DFT results

1. m-Hf0.5Zr0.5O2 (001) slab in vacuum (P21/c, 5 cation layers), alternating Hf and Zr planes, bare surfaces: LDA on r2SCAN+rVV10 geometries (remark: not checked against measurements) surface formation energy (mean of both faces) 1.90 J/m², relative energy with the bulk monoclinic (P21/c) phase set to zero 632.1 meV per cation, E_rel of the parent crystal (reference: bulk monoclinic P21/c) 0.3 meV per cation, absolute vacuum-level difference between the two surfaces 0.04 eV
2. a free-standing (111) film of 5 cation layers cut from polar orthorhombic (Pca21) HfO2, polar axis c, with 3 H2O taken up on each face and 1 × (H⁺ taken off on the positive face and H⁺ added on the negative face) per 45 Å² cell: r2SCAN on r2SCAN+rVV10 geometries (remark: not checked against measurements) surface formation energy (mean of both faces, relative to the crystal and free H2O at 0 K) 0.00 J/m², relative energy (references: bulk monoclinic P21/c and free H2O, 0 K) 60.6 meV per cation, E_rel of the parent crystal (reference: bulk monoclinic P21/c) 61.7 meV per cation, H2O adsorption energy per cell relative to the bare film (negative = favorable) -8.443 eV
3. a free-standing (100) film of 6 cation layers cut from polar orthorhombic (Pca21) ZrO2, polar axis c, with 1 × (3 O replaced by 2 N) on each face per 26 Å² cell: LDA on r2SCAN+rVV10 geometries (remark: not checked against measurements) surface formation energy (mean of both faces, relative to the crystal and free NH3 and H2O at 0 K) 5.22 J/m², E_form referenced to monoclinic P21/c bulk and free molecular NH3 and H2O at 0 K 1438.7 meV per cation, E_rel of the parent crystal (reference: bulk monoclinic P21/c) 40.1 meV per cation, reaction energy per 3 O replaced by 2 N in the bare film, consuming NH3 and releasing H2O (negative if favorable) 5.601 eV, absolute vacuum-level difference between the two surfaces 0.04 eV